RPBE gives Re interface diffusion at the Mo(110) ∥ TiN(111) CSL interface (Ti termination) (14:13 heterointerface supercell, azimuthal angle 0.8°, misfit strain of 0.2% and -2.7% accommodated in TiN) (remark: the same calculation in r2SCAN missed its lab check; an idealized interface) an E(substitutional Re) − E(most stable Re state there) of 0.00 eV, an energy difference between the substitutional Re–vacancy pair on Mo sites and the most stable state of Re there of 2.52 eV and an energy of the Re interstitial/interstitialcy relative to the lowest-energy Re configuration there of 4.51 eV.